Computed values

H/Si(001)-(2×1) (fully covered apart from the reacting sites), band of the Ge-H stretch of GeH bonded to Cl and two Si (one mode per cell) at the reacting site before the step Cl* + H* → HCl(g) (with one atom from each of two neighbouring top atoms that aren't dimerised (GeH-Cl and GeH-H); each site atom also has an outer H), simulation cell of 2.4 nm²; rev-vdW-DF2; mean length of the stretching bonds 1.557 Å